Computed values

We ran DFT-r2SCAN on Mo$_{\mathrm{Al}}$ in AlN (net charge +3 e) (remark: such values missed their lab check) and found that its average initial-state N 1s core-level shift (CLS, binding-energy scale) from pristine bulk for 3 atoms in the shell 1.9 Å from the defect center, lower in value of the shell's 2 environments is 3.38 eV, its initial-state chemical shift of the nitrogen 1s binding energy, referenced to the perfect lattice, for the atom with the higher value of 2 distinct kinds lying 1.9 Å from the centre of the defect is 3.50 eV and its initial-state N 1s core-level binding energy shift relative to the pristine crystal for an atom 3.0 Å from the defect center is 1.73 eV.
When the P$_{\mathrm{N}}$–P$_{\mathrm{N}}$ pair in GaN (net charge +2 e) is calculated with DFT-r2SCAN (remark: such values missed their lab check), the N 1s ΔBE (initial state, defective minus perfect crystal, 2-atom average at 2.9 Å from the defect center) is 0.54 eV, the N 1s ΔBE (initial state, defective minus perfect crystal, 2-atom average at 3.1 Å from the defect center) is 0.93 eV, the N 1s ΔBE (initial state, defective minus perfect crystal, 2-atom average at 3.5 Å from the defect center) is 0.61 eV, the initial-state N 1s core-level binding energy shift relative to the pristine crystal for an atom 3.7 Å from the defect center is 0.71 eV and the N 1s ΔBE (initial state, defective minus perfect crystal, 2-atom average at 4.7 Å from the defect center) is 0.95 eV.
We ran DFT-r2SCAN on F$_{\mathrm{O}}$ in sinoite (Si$_2$N$_2$O) (net charge -1 e) (remark: such values missed their lab check) and found that its initial-state N 1s core-level binding energy shift relative to the pristine crystal for an atom 2.4 Å from the defect center is -0.97 eV, its initial-state N 1s core-level binding energy shift relative to the pristine crystal for an atom 2.5 Å from the defect center is -0.90 eV, its initial-state N 1s core-level binding energy shift relative to the pristine crystal for an atom 2.6 Å from the defect center is -0.57 eV, its initial-state N 1s core-level binding energy shift relative to the pristine crystal for an atom 2.8 Å from the defect center is -0.60 eV, its initial-state N 1s core-level binding energy shift relative to the pristine crystal for an atom 3.1 Å from the defect center is -1.08 eV and its initial-state N 1s core-level binding energy shift relative to the pristine crystal for an atom 3.3 Å from the defect center is -0.68 eV.
We ran DFT-r2SCAN on Au$_{\mathrm{Si}}$ in β-Si$_3$N$_4$ (#176) (net charge -1 e) (remark: such values missed their lab check; the ground state's spin is unsure) and found that its initial-state N 1s core-level binding energy shift relative to the pristine crystal for an atom 3.4 Å from the defect center is -0.59 eV and its initial-state Si 2p core-level binding energy shift relative to the pristine crystal for an atom 3.4 Å from the defect center is -0.67 eV.
When the V$_{\mathrm{B}}$–C$_{\mathrm{N}}$ pair in zinc-blende BN (net charge -2 e) is calculated with DFT-r2SCAN (remark: such values missed their lab check), the N 1s ΔBE (initial state, defective minus perfect crystal, 3-atom average at 2.1 Å from the defect center) is -3.34 eV and the N 1s ΔBE (initial state, defective minus perfect crystal, 3-atom average at 3.2 Å from the defect center) is -0.78 eV.